Computed values

WC gives TaTi5O12 (C2/m, No. 12) a density of states within about 0.4 eV of the Fermi level of 0.461 states/eV per atom.